Simulation summary

| Compound | Symmetry | Method | Result |
|---|---|---|---|
| RuRhAl2 | P4/mmm | PBEsol | volume 13.1 Å³/atom |
| SnGeC8 | R3m | rev-vdW-DF2 | density of states within about 0.2 eV of the Fermi level 0.164 states/eV per atom |